Calculated properties

Neutral N at an interstitial site in La4Si3 (I-43d) (periodic cell with 28 atoms) was studied in HSEsol, where its average DOS within approximately ±0.4 eV of the Fermi level equals 0.378 states/eV per atom.

Within r²SCAN+SOC, CaMgScIn (F-43m) is found to have an average DOS within approximately ±0.4 eV of the Fermi level of 0.613 states/eV per atom.

Within hybrid DFT (HSE06), neutral antisite Au on the In sublattice in AuIn (P21/m) (periodic cell with 24 atoms) is found to have an average DOS within approximately ±0.4 eV of the Fermi level of 0.286 states/eV per atom.

A neutral Sn vacancy in VSnS3Te (P3m1) (periodic cell with 24 atoms) was studied in rVV10, where its average DOS within approximately ±0.4 eV of the Fermi level equals 0.708 states/eV per atom, its spin polarisation in the vicinity of the Fermi level equals 57.06 %, its net magnetic moment of the simulation cell (spin only) equals 0.683 μ_B and its maximum atom-resolved spin moment equals 1.101 μ_B.

Within DFT-PBEsol, Bi2O2Te (I4/mmm) is found to have an average DOS within approximately ±0.4 eV of the Fermi level of 0.074 states/eV per atom.

Within OFR2, ZrNi4In (F-43m) is found to have an average DOS within approximately ±0.4 eV of the Fermi level of 0.838 states/eV per atom.

Ba5TaN4F2 (Cm) was studied in vdW-DF2, where its average DOS within approximately ±0.4 eV of the Fermi level equals 0.232 states/eV per atom.

Within HSEsol, a Ti-on-Zr substitution in Zr4Ru7Si6 (Im-3m) (site fraction 1/8) is found to have an average DOS within approximately ±0.4 eV of the Fermi level of 0.320 states/eV per atom.

An Ag-on-In substitution (5-fold site) in Ba2Mg4In3Ga (C222) (site fraction 1/9) was studied in DFT (r2SCAN), where its average DOS within approximately ±0.4 eV of the Fermi level equals 0.556 states/eV per atom.

Within BEEF-vdW, Sn substituting for Pt in NaPt3O4 (Pm-3n) (1 in 12) is found to have an average DOS within approximately ±0.4 eV of the Fermi level of 0.195 states/eV per atom.

Ti5Cu2Ni (I4/mmm) was studied in r²SCAN+rVV10 (remark: doubtful: the average over energy may be far from the value at the Fermi level itself, and can even change the other way), where its average DOS within approximately ±0.4 eV of the Fermi level equals 1.466 states/eV per atom.

Within HSEsol, neutral antisite Ti on the Zr sublattice (site 1 of 2) in Ti2Zr2MoC5 (R3m) (periodic cell with 40 atoms) is found to have an average DOS within approximately ±0.4 eV of the Fermi level of 0.172 states/eV per atom.

Within DFT (r2SCAN), a Zn-on-Al substitution (site 1 of 3) in Mg5Al9 (R-3m) (site fraction 1/36) is found to have an average DOS within approximately ±0.4 eV of the Fermi level of 0.388 states/eV per atom.

Within SG4, Mg substituting for Ca in SrCaNb2O6 (I-42m) (1 in 4) is found to have an average DOS within approximately ±0.4 eV of the Fermi level of 0.311 states/eV per atom.

Within DFT-PBEsol, a Nb-on-vanadium substitution in Ti3VC2N2 (P4/mmm) (site fraction 1/4) is found to have an average DOS within approximately ±0.4 eV of the Fermi level of 0.402 states/eV per atom.

Within mBEEF, neutral N at an interstitial site in Cr7Se8 (C2/m) (periodic cell with 30 atoms) is found to have an average DOS within approximately ±0.4 eV of the Fermi level of 0.404 states/eV per atom, a spin polarisation in the vicinity of the Fermi level of 9.20 %, a net magnetic moment of the simulation cell (spin only) of 7.99 μ_B and a maximum atom-resolved spin moment of 3.628 μ_B.